rev-vdW-DF2//r2SCAN+rVV10 predicts that the etch step (*Si)2(*SiBr)SiBr + HF(g) → (*Si)2(*SiBr)SiF + HBr(g) (HF replacing Br) on Br/Si(100)-(2×1) with Br-Si-Si-Br dimers (1.18 nm² cell) (remark: r2SCAN+rVV10 missed its lab check on barriers) has a forward barrier from the adsorbed state of 1.01 eV, an ETS (relative to separated reactants) of 0.83 eV, an Ea,rev (from adsorbed products) of 1.13 eV and an overall activation energy (maximum energy rise from any state to any later state, desorption included) of 1.01 eV. HSE06-D3(BJ)//r2SCAN+rVV10 predicts that the reaction O-H* + HfI4 → O-HfI3* + HI (first ligand exchange) on SiO₂(101) surface (α-cristobalite) bearing 4.9 OH/nm² as single silanols (1.63 nm² cell) (remark: r2SCAN+rVV10 missed its lab check on barriers; a lower path may exist) has an Ea (relative to the adsorbed state) of 0.49 eV, a TS energy vs. separated reactants of -0.82 eV, a reverse reaction barrier measured from an intermediate of 0.37 eV and an overall activation energy, largest rise from any state to a later one, with desorption included of 0.80 eV.